{"compound": "Ga1 H1 K1 P1", "space_group": "P3m1", "method": "TASK", "remark": "doubtful", "hole effective mass (harmonic mean over directions) [mₑ]": 0.299}
{"compound": "Bi1 Br5 Cl1 In1 Rb2", "space_group": "P1", "method": "r2SCAN meta-GGA", "hole effective mass (harmonic mean over directions) [mₑ]": 0.267, "highest Γ-point phonon frequency of the simulation cell [cm^-1]": 186.9, "mixing energy relative to Rb2InBiCl6 and Rb2InBiBr6 in the R3 structure [meV per atom]": -0.199}
{"compound": "Cs2SiCl5I", "space_group": "I4mm", "method": "PBEsol+D3", "hole effective mass (harmonic mean over directions) [mₑ]": 1.017}
{"compound": "Lu1 Nb1 O1 S3", "space_group": "C2", "method": "DFT (PBEsol)", "remark": "doubtful", "hole effective mass (harmonic mean over directions) [mₑ]": 0.982}
{"compound": "rubidium tin lead arsenide Rb4SnPbAs4", "space_group": "I222", "method": "r2SCAN meta-GGA", "hole effective mass (harmonic mean over directions) [mₑ]": 1.235, "highest Γ-point phonon frequency of the simulation cell [cm^-1]": 213.5, "mixing energy relative to Rb2SnAs2 and Rb2PbAs2 in the Ibam structure [meV per atom]": 1.121}
{"compound": "Ac1 Lu1 O2 Se1", "space_group": "C2/m", "method": "r2SCAN meta-GGA", "hole effective mass (harmonic mean over directions) [mₑ]": 1.157, "highest Γ-point phonon frequency of the simulation cell [cm^-1]": 511.6, "mixing energy relative to Ac2O2Se and Lu2O2Se in the P-3m1 structure [meV per atom]": 73.84}
{"compound": "cesium sodium hydride CsNa2H3", "space_group": "Immm", "method": "LMBJ", "hole effective mass (harmonic mean over directions) [mₑ]": 1.944}
{"compound": "LaY3O8", "space_group": "Cm", "method": "mBJ", "hole effective mass (harmonic mean over directions) [mₑ]": 1.764}
{"compound": "S1 Se2 Sr3", "space_group": "P-3m1", "method": "r2SCAN meta-GGA", "hole effective mass (harmonic mean over directions) [mₑ]": 0.530, "Hill-averaged shear modulus GH [GPa]": 31.51, "E_Hill [GPa]": 77.31, "elastic tensor component C11 [GPa]": 86.72, "elastic tensor component C12 [GPa]": 23.88}
{"compound": "Ba1 O10 Si2 Sr5", "space_group": "Fmm2", "method": "r2SCAN+D3(BJ)", "remark": "doubtful", "hole effective mass (harmonic mean over directions) [mₑ]": 1.275}
{"compound": "YNbO4 (yttrium niobate)", "space_group": "P2/c", "method": "r2SCAN meta-GGA", "hole effective mass (harmonic mean over directions) [mₑ]": 1.776, "highest Γ-point phonon frequency of the simulation cell [cm^-1]": 804.8}
{"compound": "ordered KBr0.2I0.8", "space_group": "I4/mmm", "method": "DFT (PBEsol)", "hole effective mass (harmonic mean over directions) [mₑ]": 1.163, "Hill-averaged shear modulus GH [GPa]": 6.43, "E_Hill [GPa]": 16.47, "elastic tensor component C11 [GPa]": 20.74, "elastic tensor component C12 [GPa]": 13.26}
{"compound": "SrAlGaSe4", "space_group": "Ama2", "method": "SOGGA11", "hole effective mass (harmonic mean over directions) [mₑ]": 0.837}
{"compound": "Be2 Hg2 Mg1 S6 Zn1", "space_group": "Cm", "method": "DFT (PBEsol)", "hole effective mass (harmonic mean over directions) [mₑ]": 0.525, "Hill-averaged shear modulus GH [GPa]": 28.57, "E_Hill [GPa]": 75.66, "highest Γ-point phonon frequency of the simulation cell [cm^-1]": 574.1, "mixing energy relative to MgHg2Zn3S6 and MgHg2Be3S6 in the Cm structure [meV per atom]": 2.135, "ν_VRH": 0.324}
{"compound": "rubidium vanadium selenide Rb3VSe4", "space_group": "I-43m", "method": "DFT-LDA", "hole effective mass (harmonic mean over directions) [mₑ]": 0.938}
{"compound": "Hg2Zn3SSe4", "space_group": "R3m", "method": "r2SCAN+SOC", "remark": "doubtful: the gap is so narrow that the bands may be inverted", "hole effective mass (harmonic mean over directions) [mₑ]": 0.134}
{"compound": "Mg5 Se2 Te4 Zn1", "space_group": "P3m1", "method": "SCAN+rVV10", "hole effective mass (harmonic mean over directions) [mₑ]": 0.412}
{"compound": "Li2CN2 (lithium cyanamide)", "space_group": "I4/mmm", "method": "DFT (PBEsol)", "hole effective mass (harmonic mean over directions) [mₑ]": 1.107}
{"compound": "sodium lithium zirconium selenide NaLi3Zr2Se6", "space_group": "C2", "method": "r2SCAN meta-GGA", "hole effective mass (harmonic mean over directions) [mₑ]": 0.457, "highest Γ-point phonon frequency of the simulation cell [cm^-1]": 287.0, "mixing energy relative to Na2ZrSe3 and Li2ZrSe3 in the C2/m structure [meV per atom]": 6.600}
{"compound": "ordered Sc0.8Ga0.2N", "space_group": "I4/m", "method": "r2SCAN meta-GGA", "hole effective mass (harmonic mean over directions) [mₑ]": 0.407}
{"compound": "Be1 Se1 Te3 Zn3", "space_group": "R3m", "method": "DFT (PBEsol)", "hole effective mass (harmonic mean over directions) [mₑ]": 0.227, "Hill-averaged shear modulus GH [GPa]": 25.57, "E_Hill [GPa]": 66.37, "elastic tensor component C11 [GPa]": 89.27, "elastic tensor component C12 [GPa]": 38.43}
{"compound": "cadmium mercury zinc telluride CdHgZn6Te8", "space_group": "P3m1", "method": "DFT (PBEsol)", "hole effective mass (harmonic mean over directions) [mₑ]": 0.185, "Hill-averaged shear modulus GH [GPa]": 20.30, "E_Hill [GPa]": 53.26, "elastic tensor component C11 [GPa]": 74.98, "elastic tensor component C12 [GPa]": 34.86}
{"compound": "Na2 Ra1 S4 Si1", "space_group": "I-42m", "method": "DFT (PBEsol)", "hole effective mass (harmonic mean over directions) [mₑ]": 1.287, "Hill-averaged shear modulus GH [GPa]": 15.39, "E_Hill [GPa]": 40.47, "elastic tensor component C11 [GPa]": 71.00, "elastic tensor component C12 [GPa]": 22.42}
{"compound": "Cd3 Se3 Te1 Zn1", "space_group": "P3m1", "method": "r2SCAN-L", "hole effective mass (harmonic mean over directions) [mₑ]": 0.266}
{"compound": "LiAlS2", "space_group": "P3m1", "method": "r2SCAN meta-GGA", "hole effective mass (harmonic mean over directions) [mₑ]": 0.867}
{"compound": "F2 La1 S2 Sb1", "space_group": "Pmn2_1", "method": "rVV10", "hole effective mass (harmonic mean over directions) [mₑ]": 1.331}
{"compound": "radium tin chloride RaSnCl6", "space_group": "R-3", "method": "MVS", "hole effective mass (harmonic mean over directions) [mₑ]": 2.189}
{"compound": "titanium platinum tin silicide Ti4Pt4Sn3Si", "space_group": "Amm2", "method": "r2SCAN meta-GGA", "hole effective mass (harmonic mean over directions) [mₑ]": 0.788}
{"compound": "Pb3 Se2 Sn3 Te4", "space_group": "C2/m", "method": "mBEEF", "hole effective mass (harmonic mean over directions) [mₑ]": 0.075}
{"compound": "SnTaNbO6", "space_group": "Cm", "method": "r2SCAN meta-GGA", "remark": "doubtful", "hole effective mass (harmonic mean over directions) [mₑ]": 2.269}
{"compound": "cesium lithium tin bromide CsLiSnBr6", "space_group": "P312", "method": "PBEsol+D3(BJ)", "remark": "doubtful", "hole effective mass (harmonic mean over directions) [mₑ]": 1.593}
{"compound": "sodium gallium selenide NaGaSe2", "space_group": "I-42d", "method": "mTASK", "hole effective mass (harmonic mean over directions) [mₑ]": 0.749}